Computed values

HSE12s+SOC predicts that W<sub>2</sub>V<sub>5</sub> (R-3m, No. 166) has a calculated band gap of 0.00 eV. LDA gives α-rhombohedral B (+1.6% [11-20] uniaxial strain, lateral dimensions fixed) a calculated band gap of 1.56 eV. In experiments on unstrained B (β, R-3m), the band gap is 1.53 eV (direct). HSE06 gives WCo (Pm-3m, No. 221) (cell parameters taken from CoFe) a calculated band gap of 0.00 eV. HSE06@PBE gives ZrAl<sub>2</sub>BaO<sub>6</sub> (R32, No. 155) a calculated band gap of 4.98 eV. HSEsol predicts that Te<sub>3</sub>MoO<sub>12</sub> (Pmmm, No. 47) (cell parameters taken from W<sub>3</sub>MoO<sub>12</sub>) has a calculated band gap of 0.00 eV. PBEsol+DMFT predicts that CrAs (I41md) (on the lattice of VAs) has a calculated band gap of 0.00 eV. In experiments on unstrained CrAs (MnP type, Pnma), the band gap is 0 eV (a metal, no gap). HSE06 gives AlNiTlF<sub>6</sub> (P312, No. 149) (+2.4% equibiaxial strain in (0001)) (remark: doubtful: two programs disagree under PBEsol) a calculated band gap of 5.72 eV. r2SCAN predicts that NbCo2Ir (Fm-3m) has a calculated band gap of 0.00 eV. PBEsol predicts that Ba2Al2O5 (P4/mmm) has a calculated band gap of 1.07 eV. HSE06+D3 gives C13H10N4O5 (C2) (-1.5% biaxial strain in the (010) plane) a calculated band gap of 2.93 eV. rMS-RPBEl gives Cs2ScAlC4O12 (P-1) a calculated band gap of 4.38 eV. AM05 gives PtYb (Pm-3m, No. 221) (+1.2% equibiaxial strain in (111)) a calculated band gap of 0.00 eV. HISS gives HfCrNaTe<sub>4</sub> (Cm, No. 8) ((010)-layered antiferromagnetic order) a calculated band gap of 0.70 eV. r2SCAN predicts that In2Al3NP4 (R3m) (remark: doubtful: the gap is so narrow that the bands may be crossed or inverted) has a calculated band gap of 0.14 eV. HSE06 predicts that HgMnF<sub>2</sub> (C2/m, No. 12) (+1% equibiaxial strain in (001)) has a calculated band gap of 0.82 eV. r2SCAN predicts that InAuPd<sub>4</sub> (C2/m, No. 12) (-0.8% equibiaxial strain in (001)) has a calculated band gap of 0.00 eV. rev-vdW-DF2 gives Sn<sub>2</sub>InAg<sub>9</sub> (P-6m2, No. 187) (+1.5% equibiaxial strain in (0001)) a calculated band gap of 0.00 eV. evGW0@r2SCAN predicts that clinocervantite (SbO<sub>2</sub>) has a calculated band gap of 4.13 eV. When SbO2 (phase not stated) is measured, the optical gap is 2.95 eV (UV spectroscopy). PBEsol gives hcp Ru (-1.6% equibiaxial strain in (0001)) a calculated band gap of 0.00 eV. In the lab, unstrained Ru (hexagonal, P63/mmc) shows a band gap of 0 eV (a metal, no gap). HSE06+D3 gives ZrP<sub>2</sub>O<sub>6</sub>H<sub>2</sub> (P-3m1, No. 164) (+0.8% equibiaxial strain in (0001)) a calculated band gap of 6.05 eV. r2SCAN predicts that KAsF<sub>4</sub> (Pmn2<sub>1</sub>, No. 31) has a calculated band gap of 5.16 eV. LDA predicts that Al<sub>4</sub>CoPt<sub>2</sub>Ir (Cmmm, No. 65) has a calculated band gap of 0.00 eV. GW (G0W0@PBEsol) gives SnGeSe<sub>2</sub> (Pmn2<sub>1</sub>, No. 31) (ε_[100] = +1%, uniaxial) a calculated band gap of 0.85 eV. PBEsol gives Ti<sub>2</sub>N<sub>2</sub>BrI (Pmm2, No. 25) (cell parameters taken from Hf<sub>2</sub>N<sub>2</sub>BrI) a calculated band gap of 0.00 eV.